Task: estimate the PBEsol+D3(BJ) result for a tin atom occupying a gallium lattice site in monoclinic Ga2Al3P5 [Cm] (1 out of 6) (remark: doubtful: it includes the strain energy of another functional's geometry).
Answer: substitution energy 1.46 eV

Task: estimate the GGA-PBEsol result for the (11-20) surface of MgSnSb2 [R3m] (9.3 Å film).
Answer: calculated band gap 0.30 eV